Formula, Case, Functional, Remark, "Free energy of reaction (each gas at 1 bar, with the by-product removed to the gas, 25 °C) [eV]", "Free energy of reaction (each gas at 1 bar, with the by-product removed to the gas, 400 °C) [eV]", "Free energy of reaction (each gas at 1 bar, with the by-product removed to the gas, 900 °C) [eV]"
organosilicate glass (SiCOH) with CH3/Si = 2/3 (Si27C18O45H54 model), "reaction Si-CH3 + H2 → Si-H + CH4 of one molecule with one Si-CH3 bond, attack at the Si of one SiO3C1 unit, 1.83 Å bond taken as typical, leaving C attached to 3 H and 1 Si at 109°, 110° and 113° to this bond", r²SCAN+rVV10, this method missed its lab check on reaction energies; the glass is a bond-switching model, 0.09, 0.08, 0.13